{"formula": "reaction Ni(iPr-dad)2(g) + 2 SiH3N(CH3)2(g) → NiSi2(s) + iPr-dad(g) + CH3CHCH2(g) + 5/3 CH2CCH2(g) + 4 HCN(g) + 26/3 H2(g)", "case": "iPr-dad: 1,4-diisopropyl-1,4-diazabutadiene", "xc": "ωB97M(2) with measured sublimation enthalpies and rev-vdW-DF2's formation energy of the solid", "remark": "the same calculation in ωB97M-V missed its lab check", "change in enthalpy on reaction, ΔH, at 298 K [eV]": 9.25}
{"formula": "reaction Ru(acac)2(CO)2(g) + 2 SiH4(g) → Ru(s) + 2 SiH3OC(CH3)(CHC(CH3)(O))(g) + 1/4 Hacac(g) + 3/4 CO2(g)", "case": "Hacac: acetylacetone (enol), acac: acetylacetonate", "xc": "ωB97M(2) with measured sublimation enthalpies", "remark": "the same calculation in ωB97M-V missed its lab check", "change in enthalpy on reaction, ΔH, at 298 K [eV]": -0.92}
{"formula": "reaction Sc(N(CH3)2)3(g) + 3 [Al(CH3)2Cl]2(g) + 3 H2(g) → Al3Sc(s) + 3 Al(CH3)Cl2(g) + 3 HCN(g) + 12 CH4(g)", "xc": "ωB97M(2) with measured sublimation enthalpies and rev-vdW-DF2's formation energy of the solid", "remark": "the same calculation in ωB97M-V missed its lab check", "change in enthalpy on reaction, ΔH, at 298 K [eV]": 0.68}
{"formula": "the reaction Ni(dmap)2(g) + SiHCl3(g) + H2(g) → NiSi(s) + CH3N(CH3)CH2C(CH3)O(g) + CH3CHCH2(g) + CH3NCH2(g) + 3 HCl(g) + H2O(g)", "case": "dmap: 1-dimethylamino-2-propoxide", "xc": "ωB97M-V with measured sublimation enthalpies and rev-vdW-DF2's formation energy of the solid", "remark": "this method missed its lab check", "change in enthalpy on reaction, ΔH, at 298 K [eV]": 2.39}
{"formula": "the reaction Mo((CH3)3CN)2(N(CH3)2)2(g) + 2 BH3(g) → Mo(s) + 2 BH2N(CH3)2(g) + 3 C2H4(g) + 2 HCN(g) + 3 H2(g)", "xc": "ωB97M(2) with measured sublimation enthalpies", "remark": "the same calculation in ωB97M-V missed its lab check", "change in enthalpy on reaction, ΔH, at 298 K [eV]": 2.03}
{"formula": "IrF₆/CH₃CH(CH₃)OH process for Ir, IrF₆(g) + 3 CH₃CH(CH₃)OH(g) → Ir(s) + 3 CH₃C(CH₂)OH(g) + 6 HF(g)", "xc": "CCSD(T) with measured sublimation enthalpies", "change in enthalpy on reaction, ΔH, at 298 K [eV]": -4.56}
{"formula": "reaction 3 Ir(CH2CHCH2)(CO)3(g) + 5/3 Si3H8(g) → Ir3Si5(s) + 3 CH3CHCH2(g) + 9 CO(g) + 31/6 H2(g)", "xc": "ωB97M-V with measured sublimation enthalpies and rev-vdW-DF2's formation energy of the solid", "remark": "this method missed its lab check", "change in enthalpy on reaction, ΔH, at 298 K [eV]": -4.59}
{"formula": "Rh(s) growth from the gas-phase reactants RhH(CO)₄ + 2 O₂ with 4 CO₂ and 1/2 H₂ as gaseous by-products", "xc": "ωB97M-V with measured sublimation enthalpies", "remark": "this method missed its lab check", "change in enthalpy on reaction, ΔH, at 298 K [eV]": -10.93}
{"formula": "reaction MoO2Br2(g) + 5 SiH3N(CH3)2(g) → MoSi2(s) + 5 CH3NCH2(g) + SiBr2(g) + 2 SiO(g) + 10 H2(g)", "xc": "ωB97M-V with measured sublimation enthalpies and rev-vdW-DF2's formation energy of the solid", "remark": "this method missed its lab check", "change in enthalpy on reaction, ΔH, at 298 K [eV]": 6.74}
{"formula": "reaction of gaseous TiI₄ with 4 SiH₄(g) to give solid TiSi₂, 2 SiI₂(g) and 8 H₂(g)", "xc": "CCSD(T) with measured sublimation enthalpies and rev-vdW-DF2's formation energy of the solid", "change in enthalpy on reaction, ΔH, at 298 K [eV]": 2.06}
{"formula": "reaction TaCp(CO)4(g) + 5/2 SiH2Cl2(g) → TaSi2(s) + 1/2 SiCl2(g) + 5/2 C2H2(g) + 4 CO(g) + 1/2 H2(g) + 4 HCl(g)", "xc": "CCSD(T) with measured sublimation enthalpies and rev-vdW-DF2's formation energy of the solid", "change in enthalpy on reaction, ΔH, at 298 K [eV]": 8.89}
{"formula": "reaction Co(CH2CHCH2)(CO)3(g) → Co(s) + C2H4(g) + 1/2 C2H2(g) + 3 CO(g)", "xc": "ωB97M-V with measured sublimation enthalpies", "remark": "this method missed its lab check", "change in enthalpy on reaction, ΔH, at 298 K [eV]": 1.15}